First-principles data

HSE06+BSE gives AlBN2 in Pmn21 (at 12 GPa) a real part of the complex refractive index at 589 nm with excitonic effects of 2.207.